| compound | symmetry | functional | bulk elastic modulus [GPa] |
|---|---|---|---|
| InScLuN3 | Imm2, No. 44 | DFT-PBEsol | 190 |